We ran HSE06 on CdCu$_2$S$_2$Se$_2$Si in Fmm2, No. 42 (at 2 GPa) and found that its first-shell Cd bond distance (max.) is 2.613 Å and its relative volume change is -2.749 %. When Cd2STe in Pmn21 (at 2 GPa) is calculated with HSE06, the first-shell Cd bond distance (max.) is 2.800 Å and the relative volume change is -3.794 %. When CdSeTeZn in Pmm2, No. 25 (+3% equibiaxial strain in (001)) is calculated with r2SCAN, the first-shell Cd bond distance (max.) is 2.814 Å and the lattice strain perpendicular to the (001) planes is -3.861 %. When Cd$_2$MgSe$_3$ in Cmc2$_1$, No. 36 (-1% equibiaxial strain in (001)) is calculated with HSE06, the first-shell Cd bond distance (max.) is 2.660 Å and the lattice strain perpendicular to the (001) planes is 0.860 %.